DFT results

r2SCAN gives Sr2Au6Al (space group Fm-3m, #225) a R at λ = 450 nm of 72 %, a R at λ = 550 nm of 67 %, a R at λ = 633 nm of 66 % and a R at λ = 650 nm of 66 %.
r2SCAN gives LaRh2Al10 (space group Cmcm, #63) a R at λ = 450 nm of 59 %, a R at λ = 550 nm of 62 %, a R at λ = 633 nm of 62 % and a R at λ = 650 nm of 62 %.
r2SCAN predicts that Sr2IrIn6 (space group P-3m1, #164) has a R at λ = 450 nm of 54 %, a R at λ = 550 nm of 60 %, a R at λ = 633 nm of 66 % and a R at λ = 650 nm of 67 %.
r2SCAN predicts that Mg2HfZn6 (space group Immm, #71) has a R at λ = 450 nm of 65 %, a R at λ = 550 nm of 67 %, a R at λ = 633 nm of 69 % and a R at λ = 650 nm of 69 %.
r2SCAN predicts that Sr2Pd6CuGe (space group C2/m) has a R at λ = 450 nm of 54 %, a R at λ = 550 nm of 56 %, a R at λ = 633 nm of 55 % and a R at λ = 650 nm of 55 %.
r2SCAN predicts that SrMg3Si3 (space group Cmcm, #63) has a R at λ = 450 nm of 54 %, a R at λ = 550 nm of 42 %, a R at λ = 633 nm of 41 % and a R at λ = 650 nm of 41 %.
r2SCAN+U gives cubic SrMn7O12 a R at λ = 450 nm of 13 %, a R at λ = 550 nm of 15 %, a R at λ = 633 nm of 18 % and a R at λ = 650 nm of 18 %.
r2SCAN gives NiIr4In5 (space group P4/mmm, #123) a R at λ = 450 nm of 41 %, a R at λ = 550 nm of 45 %, a R at λ = 633 nm of 51 % and a R at λ = 650 nm of 53 %.
r2SCAN predicts that TbIrIn (space group P-62m) has a R at λ = 450 nm of 52 %, a R at λ = 550 nm of 46 %, a R at λ = 633 nm of 49 % and a R at λ = 650 nm of 52 %.
r2SCAN gives LaIr6Si4 (space group P-6m2, #187) a R at λ = 450 nm of 47 %, a R at λ = 550 nm of 51 %, a R at λ = 633 nm of 47 % and a R at λ = 650 nm of 47 %.
r2SCAN+rVV10 predicts that RbInTe (space group Cmcm, #63) has a R at λ = 450 nm of 29 %, a R at λ = 550 nm of 22 %, a R at λ = 633 nm of 19 % and a R at λ = 650 nm of 21 %.
r2SCAN predicts that Mn5SiC (space group Cmcm, #63) has a R at λ = 450 nm of 49 %, a R at λ = 550 nm of 51 %, a R at λ = 633 nm of 53 % and a R at λ = 650 nm of 52 %.
r2SCAN gives Fe2Ni3 (space group C2/m, #12) a R at λ = 450 nm of 61 %, a R at λ = 550 nm of 64 %, a R at λ = 633 nm of 64 % and a R at λ = 650 nm of 63 %.
r2SCAN predicts that Y3Pd5Ag (space group P63/mcm, #193) has a R at λ = 450 nm of 40 %, a R at λ = 550 nm of 38 %, a R at λ = 633 nm of 46 % and a R at λ = 650 nm of 49 %.
r2SCAN gives La4NiCu3 (space group Pm, #6) a R at λ = 450 nm of 52 %, a R at λ = 550 nm of 58 %, a R at λ = 633 nm of 62 % and a R at λ = 650 nm of 63 %.
r2SCAN gives La2Zr3Zn2 (space group R3m, #160) a R at λ = 450 nm of 60 %, a R at λ = 550 nm of 61 %, a R at λ = 633 nm of 60 % and a R at λ = 650 nm of 60 %.